DFT results

Zr4PtCu [I422] / DFT-r2SCAN / basal-plane resistivity due to electron-phonon scattering at 300 K: 91.53 micro-ohm cm / ρc (phonon-limited, 300 K): 63.23 micro-ohm cm / electron-phonon coupling parameter: 0.652 / conduction-electron mean free path at 300 K: 2.017 nm
rhombohedral RhCuAl4 [R-3m] / DFT-r2SCAN / basal-plane resistivity due to electron-phonon scattering at 300 K: 8.547 micro-ohm cm / ρc (phonon-limited, 300 K): 11.03 micro-ohm cm / electron-phonon coupling parameter: 0.391 / conduction-electron mean free path at 300 K: 11.68 nm
trigonal GaBNSb [P3m1] / DFT-r2SCAN / basal-plane resistivity due to electron-phonon scattering at 300 K: 34.20 micro-ohm cm / ρc (phonon-limited, 300 K): 75.05 micro-ohm cm / electron-phonon coupling parameter: 0.314 / conduction-electron mean free path at 300 K: 11.61 nm
Sc2N [R-3m] / DFT-r2SCAN / basal-plane resistivity due to electron-phonon scattering at 300 K: 34.94 micro-ohm cm / ρc (phonon-limited, 300 K): 124.2 micro-ohm cm / electron-phonon coupling parameter: 0.334 / conduction-electron mean free path at 300 K: 3.853 nm
trigonal NbMoGe2 [P3m1] / DFT-r2SCAN / basal-plane resistivity due to electron-phonon scattering at 300 K: 53.62 micro-ohm cm / ρc (phonon-limited, 300 K): 42.93 micro-ohm cm / electron-phonon coupling parameter: 0.415 / conduction-electron mean free path at 300 K: 4.577 nm
trigonal ordered W0.25Mo0.75N [P3m1] / DFT-PBEsol (remark: doubtful) / basal-plane resistivity due to electron-phonon scattering at 300 K: 82.76 micro-ohm cm / ρc (phonon-limited, 300 K): 53.62 micro-ohm cm / electron-phonon coupling parameter: 1.641 / conduction-electron mean free path at 300 K: 1.391 nm
rhombohedral Ba2CuAl [R3m] / DFT-r2SCAN (remark: doubtful) / basal-plane resistivity due to electron-phonon scattering at 300 K: 73.37 micro-ohm cm / ρc (phonon-limited, 300 K): 290.3 micro-ohm cm / electron-phonon coupling parameter: 0.377 / conduction-electron mean free path at 300 K: 5.007 nm
hexagonal TiB2 / DFT-r2SCAN / basal-plane resistivity due to electron-phonon scattering at 300 K: 6.274 micro-ohm cm / ρc (phonon-limited, 300 K): 7.923 micro-ohm cm / electron-phonon coupling parameter: 0.119 / conduction-electron mean free path at 300 K: 37.12 nm [expt.: resistivity = 9 μΩ cm (298 K, probably sintered sample), resistivity = 6.5 μΩ cm (single crystal, along c, 293 K)]
tetragonal SrZnPt2Sn [I-4m2] / DFT-r2SCAN / basal-plane resistivity due to electron-phonon scattering at 300 K: 13.70 micro-ohm cm / ρc (phonon-limited, 300 K): 20.87 micro-ohm cm / electron-phonon coupling parameter: 0.453 / conduction-electron mean free path at 300 K: 8.510 nm
VTa3 [P4/mmm], on the lattice of VW3 / DFT-PBEsol / basal-plane resistivity due to electron-phonon scattering at 300 K: 12.82 micro-ohm cm / ρc (phonon-limited, 300 K): 12.50 micro-ohm cm / electron-phonon coupling parameter: 0.939 / conduction-electron mean free path at 300 K: 3.342 nm
hexagonal ZrTa2GaC2 [P63mc] / DFT-r2SCAN / basal-plane resistivity due to electron-phonon scattering at 300 K: 30.21 micro-ohm cm / ρc (phonon-limited, 300 K): 43.01 micro-ohm cm / electron-phonon coupling parameter: 0.400 / conduction-electron mean free path at 300 K: 6.023 nm
tetragonal HfNi2Si2 [I4/mmm], [001] axis strained uniaxially by -2% / DFT-PBEsol / basal-plane resistivity due to electron-phonon scattering at 300 K: 15.24 micro-ohm cm / ρc (phonon-limited, 300 K): 8.745 micro-ohm cm / electron-phonon coupling parameter: 0.309 / conduction-electron mean free path at 300 K: 8.500 nm